{"compound": "4H-SiC", "system": "Mg-Be pair (MgSi–BeSi), 4H polytype, charge -2, on the Si site with 4 C at 1.88 to 1.89 Å, atom: Be with 4 C at 1.77 to 2.11 Å, part of the defect", "method": "r2SCAN ΔSCF", "remark": "such values missed their lab check, which had only other elements; the ground state's spin is unsure; functionals differ on Be's initial-state shifts", "initial-state part of the Be 1s shift (relative to Be on Si's site at charge -2) [eV]": 0.19, "final-state (screening) part of the Be 1s shift (relative to Be on Si's site at charge -2) [eV]": 0.03}
{"compound": "wurtzite BeO", "space_group": "P63mc", "system": "H-Li pair (H_i–Li_Be), charge 0, atom: Be with 4 O at 1.62 to 1.72 Å and 1 Li at 2.16 Å, 2.2 Å from the defect", "method": "r2SCAN ΔSCF", "remark": "such values missed their lab check, which had only other elements; functionals differ on Be's initial-state shifts", "initial-state part of the Be 1s shift (relative to the perfect crystal) [eV]": -0.08, "final-state (screening) part of the Be 1s shift (relative to the perfect crystal) [eV]": -0.03}
{"compound": "zinc-blende InP", "space_group": "F-43m", "system": "Be on In's site next to Se on P's site, charge 0, atom: Be with 3 P at 2.21 Å and 1 Se at 2.47 Å, part of the defect", "method": "r2SCAN ΔSCF", "remark": "such values missed their lab check, which had only other elements; one k-point can split like atoms by about 0.3 eV; functionals differ on Be's initial-state shifts", "initial-state part of the Be 1s shift (relative to Be on In's site at charge -1) [eV]": 0.50, "final-state (screening) part of the Be 1s shift (relative to Be on In's site at charge -1) [eV]": 0.15}
{"compound": "CuAu-type In0.5Ga0.5As", "system": "vacancy-Be pair (VAs–BeGa), In and Ga in alternate (001) planes (the real alloy is mostly random), charge +2, atom: Be with 3 As at 2.21 to 2.23 Å, part of the defect", "method": "r2SCAN ΔSCF", "remark": "such values missed their lab check, which had only other elements; one k-point can split like atoms by about 0.3 eV; functionals differ on Be's initial-state shifts", "initial-state part of the Be 1s shift (relative to Be on Ga's site at charge -1) [eV]": 0.74, "final-state (screening) part of the Be 1s shift (relative to Be on Ga's site at charge -1) [eV]": 0.13}